| Formula | Method | Shortest bond from adsorbate C to surface Ir [Å] | Longest C-C bond length within the adsorbate [Å] |
|---|---|---|---|
| cyclo[CCCH2CH2CCCH2CH]* on Ir(100) | rev-vdW-DF2 | 2.08 | 1.59 |